First-principles data

Crystal	Method	Remark	log10 kf(200 °C) in s⁻¹	log10 kf(300 °C) in s⁻¹	log10 kf(400 °C) in s⁻¹	log₁₀(k_−1/s⁻¹), reverse step, per site with θ = 1 for each reacting adsorbate, T = 300 °C
CH₂C(O)CHC(CH)O* → CH₂C(O)CHC(C)O* + H* on Mo(321)	harmonic transition-state theory on optB88-vdW//rev-vdW-DF2	the same calculation in rev-vdW-DF2 missed its lab check on barriers	10.5	11.0	11.4	4.6